Within DFT-r2SCAN, CsCl-type ruthenium monoaluminide (+3% shear, axes [001] and [110]) is found to have a density of states within about 0.2 eV of the Fermi energy of 0.759 states/eV per atom, an average Fermi velocity of 5.786 10⁵ m/s, a ΔE vs. the undeformed cell of 5.024 meV/atom and a τ_shear of 4.072 GPa.
V3Al in P4/mmm was studied in DFT-PBEsol, where its atomic volume equals 13.5 Å^3/atom.
Within DFT-r2SCAN, KInW2O8 in P-3m1 is found to have an ε(0) of 6.2.
Within rev-vdW-DF2, ZrRuIrAl in F-43m is found to have a lowest optical-branch frequency at the BZ center (negative for an imaginary mode) of 184.2 cm^-1.